First-principles data

Compound, System, Functional, Remark, Result
wurtzite Al₀.₆₇Sc₀.₃₃N(0001) film sandwiched between two Pt(111) electrodes under short-circuit boundary conditions, "8 cation planes thick, ordered alloy with zigzag chains of the rarer cation, fcc Pt strained to fit the film, abrupt single-domain model, with W in place of the metal of the electrode's first plane at its top interface, polarized toward the top interface, planes counted from the interface that the polarization points away from", r2SCAN+rVV10, not checked against measurements; an electrode reconstructed, polar cation–anion off-centring along the film normal in cation layer 7 0.49 Å; polar cation–anion off-centring along the film normal in cation layer 8 0.54 Å
wurtzite AlN(0001) film sandwiched between two Pt(111) electrodes under short-circuit boundary conditions, "8 cation planes thick, fcc Pt strained to fit the film, single domain, with 1/3 O added for each outermost cation at its top interface, polarized away from the top interface, planes counted from the interface that the polarization points away from", r2SCAN+rVV10, not checked against measurements; an electrode reconstructed; an interface reacted, polar cation–anion off-centring along the film normal in cation layer 7 0.59 Å; polar cation–anion off-centring along the film normal in cation layer 8 0.63 Å
a shorted capacitor of wurtzite Al0.75Y0.25N (0001) between N-ended ZrN(111) electrodes, "8 cation planes thick, ordered alloy with zigzag chains of the rarer cation, rock-salt ZrN strained to fit the film, single domain, planes counted from the interface that the polarization points away from", r2SCAN+rVV10, not checked against measurements; an electrode reconstructed; an interface reacted, polar cation–anion off-centring along the film normal in cation layer 7 0.54 Å; polar cation–anion off-centring along the film normal in cation layer 8 0.56 Å
short-circuited W(110)/HfO₂(001)/W(110) capacitor with a polar Pca2_1 film, "8 cation planes thick, bcc W strained to fit the film, abrupt single-domain model, polarization counted from cubic fluorite, with 1 O added for each outermost cation at its top interface, polarized away from the top interface, planes counted from the interface that the polarization points away from", r2SCAN+rVV10, not checked against measurements, polar cation–anion off-centring along the film normal in cation layer 7 0.30 Å